Crystal, Space group, System, Theory, Result, lab value
ordered MgSnAs0.5P1.5, "C2, no. 5", -, "AMSET without the carriers' screening of phonons (r²SCAN's bands fitted to HSE06's, with spin-orbit coupling)", "polar optical phonon (POP) fraction of intrinsic electron scattering at 900 K 93 %; n-type power factor anisotropy at 900 K (AMSET, best-axis peak over worst-axis value at the same doping) 1.4; peak n-type thermoelectric power factor S²σ at 900 K along the most favorable axis, from AMSET 36.5 μW/(cm K²); n-type electrical conductivity from AMSET at a carrier density of 10¹⁹ cm⁻³ and T = 900 K 118 S/cm; AMSET carrier mobility at an n-type doping level of 10¹⁹ cm⁻³ and T = 900 K 74 cm2/V·s", -
Mg2Si, "R-3, no. 148", -, r2SCAN meta-GGA, B_0 11 GPa, Mg2Si (Fm-3m): bulk modulus = 55 GPa (Voigt average from measured stiffnesses)
AuCaSi3, "I4mm, no. 107", (110)-oriented surface, r2SCAN meta-GGA, specific surface energy 0.8 J m-2, -
2H-AgGaO2, P63/mmc, -, r²SCAN+rVV10, shear modulus G 48 GPa; elastic modulus (E) 131 GPa, -
ordered CuIn0.5Al0.5Se2, "I-4, no. 82", -, Boltzmann equation in r²SCAN, "r2SCAN BTE coherent share of κ_lat at room temperature 2.14 %; κ_L,max/κ_L,min at room temperature (r2SCAN, BTE) 1.04; worst-direction phonon thermal conductivity k_ph at room temperature (Boltzmann transport, r2SCAN) 5.07 W/m-K; average relative linewidth ⟨Γ/ω⟩ at room temperature from the r2SCAN phonon Boltzmann equation 2.41 %; κ_l,avg at room temperature (r²SCAN) 5.1 W/m-K", -
Hf2Ni2Sn, "P4_2/mnm, no. 136", -, r2SCAN meta-GGA, shear modulus G 77 GPa; elastic modulus (E) 199 GPa, -
Li8Na4PSn3, "Pm-3m, no. 221", -, r2SCAN meta-GGA, shear modulus G 18 GPa; elastic modulus (E) 45 GPa, -
Co4Al2O9, P-3c1, -, r2SCAN meta-GGA, total magnetic moment per atom 0.0 μB/atom, -